Simulation summary

| formula | symmetry | case | method | unit-cell parameter a [angstrom] | b lattice parameter [angstrom] | c-axis lattice parameter [angstrom] | mass density [g/cc] | mean nearest-neighbor separation [angstrom] | distance from sodium to the closest atom in its first coordination shell [angstrom] |
|---|---|---|---|---|---|---|---|---|---|
| monoclinic SrLiNaBr4 | Cm | at p = 1 GPa | DFT-HSE06 | 14.91 | 4.472 | 6.742 | 3.428 | 2.680 | 2.754 |